r2SCAN predicts that an O atom (bonded to 3 Ga at 1.84 to 1.95 Å) in amorphous Ga-Zn oxide (Ga:Zn = 5:1) (defect-free, quenched sample 6) (remark: such values missed their lab check; a learned potential made the glass) has a quadrupole coupling C_Q of ¹⁷O of 5.57 MHz and a field-gradient asymmetry η of 0.38.

r2SCAN gives an O atom (bonded to 2 In and 1 Ga; 2.63 Å from the defect) at an O vacancy (charge +2; the missing O was bonded to 1 In and 2 Ga; nearest metals Ga at 1.8 Å, In at 2.1 Å, Ga at 2.6 Å, Ga at 3.2 Å and In at 3.3 Å) in amorphous In-Ga oxide (In:Ga = 1:2) (remark: such values missed their lab check; a learned potential made the glass; includes a lasting rearrangement of the glass) a quadrupole coupling C_Q of ¹⁷O of 4.51 MHz and a field-gradient asymmetry η of 0.39.

r2SCAN gives an O atom (of a hydroxyl; neighbours Ga at 1.87 Å (which has 4 O), In at 2.18 Å (6 O); H at 1.028 Å; 1.03 Å from the defect) at interstitial H (charge +1; as a hydroxyl; nearest metals Ga at 2.3 Å, Zn at 2.5 Å, Ga at 2.7 Å, In at 2.7 Å and Ga at 3.0 Å) in amorphous 3:2:1 indium-gallium-zinc oxide (remark: such values missed their lab check; a learned potential made the glass) a quadrupole coupling C_Q of ¹⁷O of 4.95 MHz and a field-gradient asymmetry η of 0.28.

HSE06 on r²SCAN geometries predicts that an O atom (bonded to 1 Ga and 3 Zn; 3.35 Å from the defect) at interstitial H (charge -1; as H on metal; nearest metals Ga at 1.6 Å, Zn at 2.5 Å, Zn at 3.0 Å, Zn at 3.1 Å and Zn at 3.2 Å) in amorphous Ga-Zn-O with Ga:Zn = 2:1 (remark: such values missed their lab check; a learned potential made the glass; usually not the lowest form at this charge) has a quadrupole coupling C_Q of ¹⁷O of 2.59 MHz.

LAK on r²SCAN geometries gives an O atom (bonded to 2 Ga and 1 Zn; 2.45 Å from the defect) at an O vacancy holding two H (charge +2; as one H on metal and a hydroxyl; the missing O was bonded to 2 Ga and 1 Zn; nearest metals Ga at 1.7 Å, Ga at 1.9 Å, Zn at 2.3 Å, Zn at 2.7 Å and Ga at 3.4 Å) in amorphous Ga-Zn-O with Ga:Zn = 1:1 (remark: such values missed their lab check; a learned potential made the glass) a quadrupole coupling C_Q of ¹⁷O of 4.51 MHz.

HSE06 on r²SCAN geometries predicts that an O atom (bonded to 2 In, 1 Ga and 1 Zn at 2.06 to 2.22 Å) in amorphous 2:3:1 indium-gallium-zinc oxide (quenched, defect-free, sample ID 8) (remark: such values missed their lab check; a learned potential made the glass) has a quadrupole coupling C_Q of ¹⁷O of -1.96 MHz.